Task: estimate the r2SCAN+U and HSE06 result for monoclinic CrK<sub>2</sub>H<sub>2</sub>F<sub>8</sub> [#14].
Answer: high-frequency dielectric constant 2.01, lattice contribution to the static dielectric constant 3.00, refractive index n 1.42, birefringence δ 0.039, reflectance R (hν < E<sub>g</sub>) 0.030 and electronic polarizability α<sub>e</sub> 10.6 Å³ per formula unit

Task: estimate the HSE06 with spin–orbit coupling result for holes in TaO2 [I41/a] (remark: The holes are so heavy that they may hop rather than move in bands, which the calculation assumes).
Answer: Seebeck coefficient at 600 K and a carrier concentration of 1e+18 cm⁻³ 781 μV K⁻¹, Seebeck coefficient at 600 K and a carrier concentration of 1e+19 cm⁻³ 583 μV K⁻¹, Seebeck coefficient at 600 K and a carrier concentration of 1e+20 cm⁻³ 386 μV K⁻¹ and Seebeck coefficient at 600 K and a carrier concentration of 1e+21 cm⁻³ 204 μV K⁻¹